cubic Co2FeS4 in No. 227 | DFT-HSE06 | theoretical band gap 1.40 eV